## cubic W6IrRh (Pm-3)
MACE-MPA-0 (machine-learned potential) results
longitudinal wave velocity of the polycrystalline aggregate: 5.063 km/s
polycrystalline transverse sound velocity: 2.354 km/s
Debye temperature (elastic): 318.0 K

## NaSrCoH6 (F-43m)
MACE-MPA-0 (machine-learned potential) results
longitudinal wave velocity of the polycrystalline aggregate: 4.943 km/s
polycrystalline transverse sound velocity: 2.751 km/s
Debye temperature (elastic): 413.6 K

## LiZrIrSi (F-43m)
MACE-MPA-0+D3(BJ) (machine-learned potential) results
longitudinal wave velocity of the polycrystalline aggregate: 6.215 km/s
polycrystalline transverse sound velocity: 3.128 km/s
Debye temperature (elastic): 428.8 K

## cubic TaRuFeTl (F-43m)
MACE-MPA-0 (machine-learned potential) results
longitudinal wave velocity of the polycrystalline aggregate: 4.515 km/s
polycrystalline transverse sound velocity: 2.197 km/s
Debye temperature (elastic): 293.0 K

## hexagonal MgLu2B6 (P63/mmc)
PBEsol results
longitudinal wave velocity of the polycrystalline aggregate: 7.036 km/s
polycrystalline transverse sound velocity: 4.500 km/s
Debye temperature (elastic): 672.6 K

## FeIr2Zn (P4/mmm)
SOGGA results
remark: not the ground state
longitudinal wave velocity of the polycrystalline aggregate: 5.026 km/s
polycrystalline transverse sound velocity: 2.677 km/s
Debye temperature (elastic): 379.6 K

## orthorhombic MnFePtPd (Imm2)
r2SCAN results
longitudinal wave velocity of the polycrystalline aggregate: 4.466 km/s
polycrystalline transverse sound velocity: 2.106 km/s
Debye temperature (elastic): 289.7 K

## HfPd4Zn (F-43m)
PET-OMat-S (machine-learned potential) results
longitudinal wave velocity of the polycrystalline aggregate: 4.467 km/s
polycrystalline transverse sound velocity: 2.214 km/s
Debye temperature (elastic): 289.5 K

## monoclinic Cr2TaMoC4 (P2/m)
PBEsol results
longitudinal wave velocity of the polycrystalline aggregate: 7.665 km/s
polycrystalline transverse sound velocity: 4.393 km/s
Debye temperature (elastic): 685.5 K

## orthorhombic Ru4Co2PdNi (Amm2)
r2SCAN results
longitudinal wave velocity of the polycrystalline aggregate: 5.978 km/s
polycrystalline transverse sound velocity: 3.177 km/s
Debye temperature (elastic): 452.2 K

## Mo3Cu (Pm-3n)
EAM (force field) results
longitudinal wave velocity of the polycrystalline aggregate: 5.881 km/s
polycrystalline transverse sound velocity: 3.190 km/s
Debye temperature (elastic): 425.1 K

## Fe3CoPtNi7 (Pmmm)
r2SCAN results
longitudinal wave velocity of the polycrystalline aggregate: 5.903 km/s
polycrystalline transverse sound velocity: 3.230 km/s
Debye temperature (elastic): 477.0 K

## cubic FeNbF6 (Fm-3m)
PET-OMat-S (machine-learned potential) results
longitudinal wave velocity of the polycrystalline aggregate: 5.670 km/s
polycrystalline transverse sound velocity: 2.678 km/s
Debye temperature (elastic): 348.3 K

## cubic Sc3Sn (Pm-3m), same cell size and shape as Ti3Sn
MACE-MPA-0 (machine-learned potential) results
longitudinal wave velocity of the polycrystalline aggregate: 6.603 km/s
polycrystalline transverse sound velocity: 3.653 km/s
Debye temperature (elastic): 462.4 K

## orthorhombic W2IrRh3Al2 (Cmmm)
PBEsol results
longitudinal wave velocity of the polycrystalline aggregate: 5.913 km/s
polycrystalline transverse sound velocity: 3.385 km/s
Debye temperature (elastic): 466.6 K

## cubic BaCaSc4O8 (F-43m)
rigid-ion Morse (force field) results
longitudinal wave velocity of the polycrystalline aggregate: 6.462 km/s
polycrystalline transverse sound velocity: 2.636 km/s
Debye temperature (elastic): 365.3 K